Simulation summary

compound; symmetry; method; ΔEf [eV atom⁻¹]
TiSn₃S₈; R3̄m, rhombohedral; GAM; -0.34
Pd4Te3Se5; P3m1; r2SCAN; -0.32